DFT results

* (100) SrCo2Ga2 surface (I4/mmm), film thickness 6.2 Å: HSE06 workfunction 3.4 eV
* TlIO3 (R3m), V_I[0], 45 atoms/cell: r²SCAN avg. 1NN radial relaxation around the defect (+ outward, − inward) 0.916 Å, maximum host-atom displacement 0.982 Å
* V3Ru2Ga2 (R-3m): PET-OMAD-S (machine-learned potential) (remark: without LO-TO splitting) top zone-centre optical mode 298 1/cm
* Cd2Hg4SeS5 (P1): r²SCAN (remark: doubtful: the gap is so narrow that the bands may be inverted) hole effective mass mh* harmonically averaged over directions 0.088 m_0
* In6Al5GeP10Sb2 (Cm), close pair: PET-MAD-S 1.6 (machine-learned potential) pair interaction energy (negative = attractive) 0.160 eV
* GaAl2P3 (Pm), Se_P (site 4 of 6), 1/12 substitution: PBEsol ΔE_sub 0.5 eV
* MgCd2Se2Te (P3m1): WC (remark: doubtful: it includes the strain energy of another functional's geometry) ΔEf -0.7 eV/atom
* (100) NaAgIn2Te4 surface (I-42m), film thickness 12.8 Å: HSE06 VBM depth below vacuum 5.4 eV